First-principles data

Zn$_2$SiO$_4$ (amorphous), reaction Si-O + HCl → Si-Cl + H-O of one molecule with one Si-O bond, at one 1.66 Å bond picked for a low transition state and for a low product, with the attacked Si bonded to 4 O, and the leaving O to 1 Si and 2 Zn at angles of 125° and 130° to the bond, before the molecule comes | r²SCAN+rVV10 (remark: a learned potential made the glass) | partial charge of the attacked silicon from Bader analysis: 3.22 e | QTAIM charge of the leaving O atom: -1.47 e
porous methylated silica glass (SiCOH) containing two CH3 groups per three Si (modeled by Si$_{27}$C$_{18}$O$_{45}$H$_{54}$), reaction Si-O + H2S → Si-SH + H-O of one molecule with one Si-O bond, once the molecule has reacted with one 1.61 Å bond between the attacked Si (bonded to 4 O) and the leaving O (bonded to 2 Si, bond angle 146°), selected for its low transition state | r²SCAN+rVV10 (remark: the glass is a bond-switching model) | partial charge of the attacked silicon from Bader analysis: 3.14 e | QTAIM charge of the leaving O atom: -1.46 e | AIM charge on the sulfur atom from the reactant molecule: -0.68 e | Bader effective charge of the H atom that undergoes transfer: 0.65 e
Si-rich a-SiN:H with 13 at.% H (Si$_{52}$N$_{56}$H$_{16}$ model), reaction Si-Si + HCl → Si-Cl + H-Si of one molecule with one Si-Si bond, at one 2.41 Å bond picked as typical, with the attacked Si bonded to 1 H, 2 N and 1 Si, and the leaving Si to 3 N and 1 Si at angles of 107°, 110° and 111° to the bond, before the molecule comes | r²SCAN+rVV10 (remark: the glass is a bond-switching model) | partial charge of the attacked silicon from Bader analysis: 2.14 e | QTAIM charge of the leaving Si atom: 2.39 e
a-SiBCN (8 at.% H, Si$_{28}$B$_{24}$N$_{54}$C$_8$H$_{10}$ supercell), reaction Si-N + CH3OH → Si-OCH3 + H-N of one molecule with one Si-N bond, precursor complex for attack at the Si of one SiN4 unit, on a typical 1.79 Å bond whose leaving N is shared by 3 Si at 114° and 132° to it | r²SCAN+rVV10 (remark: the glass is a bond-switching model) | partial charge of the attacked silicon from Bader analysis: 3.09 e | QTAIM charge of the leaving N atom: -2.32 e | AIM charge on the oxygen atom from the reactant molecule: -1.22 e | Bader effective charge of the H atom that undergoes transfer: 0.63 e
a-SiC:H with 42 at.% H (modeled as Si$_{40}$C$_{44}$H$_{60}$), reaction Si-CH3 + HBr → Si-Br + CH4 of one molecule with one Si-CH3 bond, representative site with a 1.86 Å Si–C bond, target Si bound to 4 C, leaving C bound to 3 H and 1 Si inclined at 107°, 113° and 114° to the bond, pristine site without the molecule | r²SCAN+rVV10 (remark: the glass is a bond-switching model) | partial charge of the attacked silicon from Bader analysis: 2.75 e | QTAIM charge of the leaving C atom: -0.76 e
Si$_4$O$_5$N$_2$ (amorphous), reaction Si-N + HBr → Si-Br + H-N of one molecule with one Si-N bond, state: pre-reaction complex, site: one bond selected for low TS energy, length: 1.62 Å, attacked Si neighbours: 4 N, leaving N neighbours: 2 Si, bond angle at leaving N: 142° | r²SCAN+rVV10 (remark: a learned potential made the glass) | partial charge of the attacked silicon from Bader analysis: 3.09 e | QTAIM charge of the leaving N atom: -2.23 e | AIM charge on the bromine atom from the reactant molecule: -0.12 e | Bader effective charge of the H atom that undergoes transfer: 0.16 e
SiO$_2$ (amorphous, ordinary density, from bond switching), reaction Si-O + H2 → Si-H + H-O of one molecule with one Si-O bond, at one 1.64 Å Si–O bond picked for a low product, with the attacked Si bonded to 4 O, and the leaving O to 2 Si at 143° to the bond, with the molecule next to it before reaction | r²SCAN+rVV10 (remark: the glass is a bond-switching model) | partial charge of the attacked silicon from Bader analysis: 3.26 e | QTAIM charge of the leaving O atom: -1.63 e | AIM charge on the attacking hydrogen atom from the reactant molecule: 0.00 e | Bader effective charge of the H atom that undergoes transfer: 0.01 e
amorphous SiOₓ with x = 1.5 (modelled as Si44O66), reaction Si-O + HCl → Si-Cl + H-O of one molecule with one Si-O bond, at one 1.63 Å bond picked as typical, with the attacked Si bonded to 3 O and 1 Si, and the leaving O to 2 Si at an angle of 146° to the bond, before the molecule comes | r²SCAN+rVV10 (remark: the glass is a bond-switching model) | partial charge of the attacked silicon from Bader analysis: 2.58 e | QTAIM charge of the leaving O atom: -1.65 e
amorphous SiOCN with 11% H (modelled as Si40O40N18C10H14), reaction Si-O + HBr → Si-Br + H-O of one molecule with one Si-O bond, at one 1.63 Å bond picked for a low transition state, with the attacked Si bonded to 4 O, and the leaving O to 2 Si at an angle of 156° to the bond, with the molecule beside it, before it reacts | r²SCAN+rVV10 (remark: the glass is a bond-switching model) | partial charge of the attacked silicon from Bader analysis: 3.26 e | QTAIM charge of the leaving O atom: -1.64 e | AIM charge on the bromine atom from the reactant molecule: -0.17 e | Bader effective charge of the H atom that undergoes transfer: 0.18 e
Hf$_2$Si$_2$O$_5$N$_2$ (amorphous), reaction Si-O + HCl → Si-Cl + H-O of one molecule with one Si-O bond, in the product state for one 1.61 Å bond selected for its low-energy transition state, attacked Si coordinated to 3 O and 1 N, leaving O to 2 Si at 176° to that bond | r²SCAN+rVV10 (remark: a learned potential made the glass; the attacked bond doesn't fully break) | partial charge of the attacked silicon from Bader analysis: 3.15 e | QTAIM charge of the leaving O atom: -1.54 e | AIM charge on the chlorine atom from the reactant molecule: -0.76 e | Bader effective charge of the H atom that undergoes transfer: 0.66 e